{"formula": "HfSeS", "sg": "P21/m", "xc": "r2SCAN+rVV10", "calculated bandgap [eV]": 1.01}